First-principles data

Σ9(221)[1-10] STGB in CsCl-type RuAl with Cl substituted for Ru, 1.25 solute atoms per nm² by r²SCAN (remark: not checked against measurements) => segregation energy at the most favourable site relative to the corresponding bulk RuAl site, negative if bound -1.84 eV